CeVF$_6$ (C2/m) was studied in r2SCAN+U, where its depth of the opposite-spin VBM below the overall VBM equals 4.47 eV and its onset of opposite-spin states above the bottom of the conduction band equals 1.23 eV. Within r2SCAN+U, Li$_6$FeO$_4$ (P4$_2$/nmc) is found to have a depth of the opposite-spin VBM below the overall VBM of 1.39 eV and an onset of opposite-spin states above the bottom of the conduction band of 0.34 eV. Within r2SCAN+U, Li$_2$AgCrCl$_6$ (R3) is found to have a depth of the opposite-spin VBM below the overall VBM of 0.07 eV and an onset of opposite-spin states above the bottom of the conduction band of 1.18 eV. TlVPS5 (C2/m) was studied in r²SCAN, where its depth of the opposite-spin VBM below the overall VBM equals 0.72 eV and its onset of opposite-spin states above the bottom of the conduction band equals 0.72 eV. Np$_2$H$_2$I$_3$Cl (P3m1) was studied in r2SCAN+rVV10, where its depth of the opposite-spin VBM below the overall VBM equals 1.61 eV and its onset of opposite-spin states above the bottom of the conduction band equals 0.66 eV. Within r2SCAN+U, CsNaWF$_6$ (P$\bar{3}$1c) is found to have a depth of the opposite-spin VBM below the overall VBM of 3.79 eV and an onset of opposite-spin states above the bottom of the conduction band of 0.95 eV. Within r2SCAN+U, TlMnInF$_6$ (P$\bar{3}$1c) is found to have a depth of the opposite-spin VBM below the overall VBM of 1.22 eV and an onset of opposite-spin states above the bottom of the conduction band of 0.19 eV. Cr(OH)$_3$ (R$\bar{3}$) was studied in r2SCAN+U, where its depth of the opposite-spin VBM below the overall VBM equals 1.44 eV and its onset of opposite-spin states above the bottom of the conduction band equals 0.96 eV.